First-principles data

1. SnSi3CGe3 (space group #1): PBE calculated highest occupied to lowest unoccupied eigenvalue gap 0.000 eV
2. TiSiC2 (space group P63mc), As substituting for C (next to 1 Si and 3 Ti), 1 in 16: PBE0 calculated highest occupied to lowest unoccupied eigenvalue gap 1.321 eV, net μ_spin per cell 1 Bohr magnetons, highest spin magnetic moment among all atomic sites 0.170 Bohr magnetons